At the GGA-PBEsol level, Sc3Au2Si4 (scandium gold silicide) (C2/m) shows a calculated band gap of 0.0 eV.

According to r2SCAN meta-GGA, BaPbTeO6 (P312) has a volume of 17 Å^3/atom.

At the PET-OMat-S (machine-learned potential) level, TaAlCo3Ni (R3m) shows a lowest q = 0 optical phonon frequency ν_opt (minus sign if imaginary) of -34.48 cm-1.

At the GGA-PBEsol level, CoNi7Si2Ge2 (Pm) (at 15 GPa) shows a density of states N(E) averaged over approximately E_F ± 0.4 eV of 0.438 states/eV per atom.

At the r2SCAN+rVV10 level, Mo3VS8 (molybdenum vanadium sulfide) (P-6m2) (at 1.5 GPa) shows a total magnetic moment per atom of 0.1 Bohr magnetons per atom.

At the GGA-PBEsol level, TiMo2Pt2Al4 (C222) (at 4 GPa) shows a density of states N(E) averaged over approximately E_F ± 0.2 eV of 0.850 states/eV per atom.

At the GGA-PBEsol level, Ba3Sr3Pb2SbGe3 (C2) (+2% biaxial strain in the (010) plane) shows a volume of 34 Å^3/atom.

At the vdW-DF2 level, V2Pt2Se7Te (P3m1) (spins alternating (10-10) planes) (remark: doubtful: it includes the strain energy of another functional's geometry) shows an energy relative to the solution obtained from ferromagnetic initial spins of 44.49 meV per V atom.

According to DFT-LDA, V2Fe intermetallic (I4/mmm) has a total magnetic moment per atom of 0.0 Bohr magnetons per atom.

According to GGA-PBEsol, Ta7W intermetallic (Cmmm) (+2% uniaxial strain along [100]) has a volume of 17 Å^3/atom.

At the r2SCAN meta-GGA level, Ir3Al intermetallic (I4/mcm) (at 10 GPa) shows a length of lattice vector a of 5.193 Å, a lattice parameter c of 8.105 Å, a mass per unit volume of 18.35 g/cm³, a mean nearest-neighbour distance of 2.511 Å, a minimum distance from Al to its nearest neighbors of 2.482 Å and a largest Al–ligand distance in the first coordination shell of 2.596 Å.

At the SCAN level, MgMnF6 (magnesium manganese fluoride) (P312) shows a total magnetic moment per atom of 0.4 Bohr magnetons per atom.